Calculated properties

crystal	space group	method	density [g/cm³]	energy above competing phases [meV/atom]
Hg1 Mn4 O24 Te4 Y2	P2_1/m	r2SCAN+U	5.61	4